Computed values

| Crystal | Symmetry | System | Method | Result |
|---|---|---|---|---|
| BaY4In5(110) surface | P4/mmm, #123 | 5.3-Å-thick slab | HSE06 | theoretical electronic band gap 0.0 eV |
| Pd6Au5In | Immm, #71 | - | TASK | average DOS within approximately ±0.4 eV of the Fermi level 0.375 states/eV per atom |
| Hf2SnGeO8 | C2/m | neutral O vacancy (next to 1 Ge and 2 Hf), 36-atom cell | HSE06 | theoretical maximum gap around the Fermi energy 2.973 eV; theoretical occupied-unoccupied gap 2.973 eV |
| LaSc3Al8 | Cm, #8 | neutral Al monovacancy (site 4 of 4), 36-atom supercell, elemental reference states | PBEsol | formation energy 1.9 eV |
| NbMo2(001) surface | I4/mmm, #139 | 4.8-Å-thick slab | LDA | work function 4.1 eV |
| Mg2Ni3As | P6_3/mmc, #194 | - | r2SCAN-L | average DOS within approximately ±0.4 eV of the Fermi level 0.516 states/eV per atom |
| V3Cr2Al2 | R-3m, #166 | neutral Al antisite on the Cr site, 28-atom simulation cell | rVV10 | average DOS within approximately ±0.4 eV of the Fermi level 0.942 states/eV per atom; spin polarization P close to the Fermi level 2.26 %; total magnetization of the cell 3.021 Bohr magnetons; largest atomic spin magnetic moment 0.811 Bohr magnetons |
| BaAgF6(11-20) surface | R-3m, #166 | 3.8-Å-thick slab | BLYP | average DOS within approximately ±0.2 eV of the Fermi level 0.294 states/eV per atom |
| Nb7WCo16 | P-43m, #215 | - | HSE06 | theoretical electronic band gap 0.0 eV |
| TaV4Mo5 | P4/mmm, #123 | - | PET-MAD-S 1.6 (machine-learned potential) | Voigt–Reuss–Hill shear modulus 64.76 GPa; E_Hill 172.8 GPa; elastic stiffness coefficient c11 296.6 GPa; elastic stiffness coefficient c12 110.8 GPa; elastic stiffness coefficient c13 113.1 GPa; elastic stiffness coefficient c33 295.6 GPa |
| Ti4SnBiN2 | P-6m2, #187 | - | AM05 | average DOS within approximately ±0.2 eV of the Fermi level 0.610 states/eV per atom |
| Pb4Cd2Se5Te | P-3m1 | (10-10) surface, 7.4 Å film | LAK | electron affinity χ 3.8 eV |